Simulation summary

Formula	Case	Functional	Remark	Result
amorphous InZnO_x (In/Zn = 1/5)	Zn atom (neighbours O at 1.91, 1.92 and 1.94 Å; nearest metal Zn at 2.99 Å; 2.37 Å from the defect) at an O vacancy (charge +2; the missing O was bonded to 4 Zn; nearest metals Zn at 2.0 Å, Zn at 2.4 Å, Zn at 2.4 Å, Zn at 2.5 Å and Zn at 3.2 Å)	r²SCAN	not checked against measurements; a learned potential made the glass; includes a lasting rearrangement of the glass; without the cell's charged background, about 0.2 eV higher per unit of positive charge; with the core hole its sign may differ	ΔE$_B$(Zn 1s, initial state) with respect to the pristine-film Zn average 0.95 eV; Zn 1s binding energy shift in the initial-state approximation, relative to the same atom without the defect 1.02 eV
interstitial H at the Σ9 (221)[1-10] symmetric tilt grain boundary in fluorite CoSi2	number of solute atoms per unit GB area = 2.36 nm⁻²	r²SCAN + Landauer transport	this method missed its lab check on pure metals' clean boundaries; may not be converged	impurity-induced excess boundary resistance (resistance × area) 0.14 fΩ m²; specific resistance 2.13 fΩ m²; R̄ 63.3 %; Landauer conductance per unit cross-sectional area 0.2977 ×10¹⁵ S/m²
a-HfO$_2$ terminated by OH at an areal density of 6.7 nm⁻²	band of the O-H stretch of hydrogen-bonded OH bonded to two Hf (the lower in wavenumber of 2 such; one mode per cell), cell area 1.2 nm²	PBEsol	such values missed their lab check in r2SCAN+rVV10; one small patch, and a learned potential made the glass	ν̃_harm 2319 1/cm
the gas-phase ion-pair formation e⁻ + S2F2 → SF⁺ + SF⁻ + e⁻	parent molecule: disulfur difluoride	CCSD(T)//ωB97X-D3(BJ)	not checked against measurements	thermochemical threshold at 0 K 11.13 eV